Calculated properties

## AsSeF (space group P2$_{1}$/m)
r2SCAN+D3(BJ) results
reciprocal of the direction-averaged inverse hole effective mass: 0.582 m_0

## K2Ag2Cd2SeS3 (space group P1)
DFT (PBEsol) results
reciprocal of the direction-averaged inverse hole effective mass: 0.920 m_0
Hill-averaged shear modulus G$_{H}$: 7.96 GPa
Hill-averaged Young's modulus: 21.16 GPa
highest Γ-point phonon frequency of the simulation cell: 344.8 cm⁻¹
Hill-averaged Poisson ratio: 0.329
polycrystalline longitudinal sound velocity: 2.660 km/s

## Ge2Sn2S3Se (space group R3m)
MS-PBEl results
remark: doubtful
reciprocal of the direction-averaged inverse hole effective mass: 0.379 m_0

## Mg2Zn3CdSe6 (space group P1)
DFT (PBEsol) results
reciprocal of the direction-averaged inverse hole effective mass: 0.371 m_0
Hill-averaged shear modulus G$_{H}$: 19.74 GPa
Hill-averaged Young's modulus: 52.98 GPa
highest Γ-point phonon frequency of the simulation cell: 285.1 cm⁻¹
MgZn$_{2}$Se$_{3}$–MgCd$_{2}$Se$_{3}$ mixing energy (Cmc21 endmembers as reference): 3.115 meV/atom
Hill-averaged Poisson ratio: 0.342

## InZrF$_{5}$ (space group Imm2)
vdW-DF results
reciprocal of the direction-averaged inverse hole effective mass: 1.391 m_0

## Ca$_{2}$HgF$_{6}$ (space group Immm)
DFT (r2SCAN) results
remark: doubtful
reciprocal of the direction-averaged inverse hole effective mass: 3.182 m_0

## YSbV$_{2}$O$_{8}$ (space group I$\bar{4}$m2)
r2SCAN+D3(BJ)-ATM results
reciprocal of the direction-averaged inverse hole effective mass: 1.682 m_0

## Ca$_{2}$Ge$_{2}$PAs$_{3}$ (space group C2)
DFT (r2SCAN) results
reciprocal of the direction-averaged inverse hole effective mass: 0.313 m_0

## CsPN$_{2}$ (space group Fd$\bar{3}$m)
DFT (LDA) results
remark: doubtful
reciprocal of the direction-averaged inverse hole effective mass: 0.695 m_0

## Ba3S2Se (space group P-3m1)
DFT (PBEsol) results
reciprocal of the direction-averaged inverse hole effective mass: 0.541 m_0
Hill-averaged shear modulus G$_{H}$: 24.84 GPa
Hill-averaged Young's modulus: 62.82 GPa
elastic stiffness coefficient c$_{11}$: 75.58 GPa
elastic stiffness coefficient c$_{12}$: 24.76 GPa

## AuCdI$_{3}$ (space group C2/m)
r2SCAN+D3(BJ) results
remark: doubtful
reciprocal of the direction-averaged inverse hole effective mass: 1.201 m_0

## Li$_{2}$YSbSe$_{4}$ (space group P2/m)
r2SCAN+D3(BJ)-ATM results
reciprocal of the direction-averaged inverse hole effective mass: 0.300 m_0

## Al$_{3}$Sb$_{2}$As (space group Cm)
DFT (PBEsol) results
reciprocal of the direction-averaged inverse hole effective mass: 0.201 m_0
Hill-averaged shear modulus G$_{H}$: 31.61 GPa
Hill-averaged Young's modulus: 80.29 GPa
Hill-averaged Poisson ratio: 0.270
theoretical Vickers hardness (H$_{v}$, empirical model): 4.773 GPa

## LiIn$_{2}$AsTe$_{2}$ (space group I$\bar{4}$m2)
r2SCAN+D4 results
reciprocal of the direction-averaged inverse hole effective mass: 0.275 m_0

## LaH$_{2}$I (space group P$\bar{3}$m1)
r2SCAN+rVV10+SOC results
reciprocal of the direction-averaged inverse hole effective mass: 1.470 m_0

## LiZrRhGe (space group F$\bar{4}$3m)
WC results
reciprocal of the direction-averaged inverse hole effective mass: 0.926 m_0

## ScInAlN$_{3}$ (space group P3m1)
DFT (PBEsol) results
reciprocal of the direction-averaged inverse hole effective mass: 0.684 m_0
Hill-averaged shear modulus G$_{H}$: 127.2 GPa
Hill-averaged Young's modulus: 318.4 GPa
elastic stiffness coefficient c$_{11}$: 405.1 GPa
elastic stiffness coefficient c$_{12}$: 134.3 GPa

## BaV2PdO8 (space group P-3)
optB86b-vdW+U results
reciprocal of the direction-averaged inverse hole effective mass: 2.366 m_0

## CsKCd$_{2}$Cl$_{4}$Br$_{2}$ (space group I4/mmm)
r2SCAN+D4 results
reciprocal of the direction-averaged inverse hole effective mass: 0.550 m_0

## MgLa2SiO6 (space group R-3)
r2SCAN+D3(BJ) results
reciprocal of the direction-averaged inverse hole effective mass: 1.784 m_0

## Li$_{3}$Nb$_{3}$Fe$_{2}$OsSn$_{3}$ (space group Imm2)
LAK results
remark: doubtful
reciprocal of the direction-averaged inverse hole effective mass: 0.766 m_0

## YHfNO$_{2}$ (space group I2$_{1}$2$_{1}$2$_{1}$)
DFT (PBEsol) results
reciprocal of the direction-averaged inverse hole effective mass: 0.993 m_0
Hill-averaged shear modulus G$_{H}$: 62.51 GPa
Hill-averaged Young's modulus: 169.4 GPa
Hill-averaged Poisson ratio: 0.355
polycrystalline longitudinal sound velocity: 5.850 km/s

## CuGaC4P3N (space group R3m)
r2SCAN+D3(BJ)-ATM results
remark: doubtful
reciprocal of the direction-averaged inverse hole effective mass: 2.028 m_0

## N$_{4}$IBr$_{3}$Cl$_{4}$ (space group P$\bar{1}$)
HSE06+D3(BJ) results
remark: doubtful
reciprocal of the direction-averaged inverse hole effective mass: 1.687 m_0